LDA predicts that Pb2RuHfO6 in I4/m has a magnetization M of 0.19 μB/atom.
PBEsol+U gives MnFeAs2O6 in Cm a magnetization M of 0.90 μB/atom.
LDA (VWN) predicts that MgMnF4 in Cmmm (uniaxially strained by +1% along [010]) has a magnetization M of 0.83 μB/atom.
WC gives LaBi2FeO6 in R3 a magnetization M of 0.50 μB/atom.
LDA gives RbVBr3 in P6_3/mmc (at the lattice parameters of RbVCl3) a magnetization M of 0.50 μB/atom.
r2SCAN gives SrMn2Si2O8 in P1 a magnetization M of 0.61 μB/atom.
HSE03 predicts that AgCrHfS4 in P2/m (uniaxially strained by -0.8% along [100]) has a magnetization M of 0.43 μB/atom.
PBEsol gives CoRh in P3m1 a magnetization M of 0.96 μB/atom.
r2SCAN gives SrFe2F8 in I422 a magnetization M of 0.00 μB/atom.
r2SCAN predicts that RuCoPtAg in Pmmm has a magnetization M of 1.16 μB/atom.
r2SCAN predicts that La4Fe3O10 in I4/mmm has a magnetization M of 0.26 μB/atom.
r2SCAN predicts that NaAg2CrF6 in P2_1/c has a magnetization M of 0.30 μB/atom.
PBEsol predicts that NbFe3 in Fm-3m (on the lattice of NbW3) has a magnetization M of 1.55 μB/atom.
rev-vdW-DF2 predicts that Ta3Mn3Sb2 in Pmm2 (+2.4% biaxial strain parallel to (010)) has a magnetization M of 0.71 μB/atom.
PBEsol predicts that Fe2CoNiB4 in Pm has a magnetization M of 0.13 μB/atom.
PBE+D3(BJ) gives WReS2Se2 in P-6m2 a magnetization M of 0.08 μB/atom.
PBE+U gives GdCo4B in P6/mmm a magnetization M of 0.54 μB/atom. In the lab, it shows a saturation moment per atom of 0.542 μB (CeCo4B type, 4.2 K).
PBEsol gives Mn6GaBi in P-6m2 a magnetization M of 1.36 μB/atom.
PBEsol gives ordered MnSe0.5Te0.5 in Cm (-1% biaxial strain parallel to (010)) a magnetization M of 0.00 μB/atom.
r2SCAN predicts that Na4FeO3 in Cc (+1% uniaxial strain along [001]) has a magnetization M of 0.50 μB/atom.
PW91+U predicts that NiO (nickelous oxide) in R-3m (+2.4% biaxial strain parallel to (11-20)) has a magnetization M of 0.00 μB/atom.
PBE+U gives ScAgMnO4 in Pmc2_1 a magnetization M of 0.43 μB/atom.
PBE+U gives Cs2NaGdF6 in Fm-3m a magnetization M of 0.70 μB/atom.
r2SCAN predicts that Cu3Au-type MnZn3 (ferromagnetic) has a magnetization M of 0.80 μB/atom.
r2SCAN gives Na3AgCr2O6 in P6322 a magnetization M of 0.33 μB/atom.
r2SCAN predicts that TiVO4 in C2/c has a magnetization M of 0.17 μB/atom.
PBE+U gives In2Mn2O7 in Fd-3m a magnetization M of 0.55 μB/atom.
PBE+U predicts that calcium-ferrite-type CaV2O4 has a magnetization M of 0.00 μB/atom.
PBE gives FePb3S4 in Cmmm a magnetization M of 0.50 μB/atom.
PBE predicts that TiBiSc2O6 in R32 (at 4 gigapascals) has a magnetization M of 0.08 μB/atom.
PBEsol gives BePr3PSe4 in P-43m (at 1 GPa) a magnetization M of 0.67 μB/atom.
revPBE gives MoTa2VO8 in Cm (+0.5% biaxial strain in the (001) plane) a magnetization M of 0.25 μB/atom.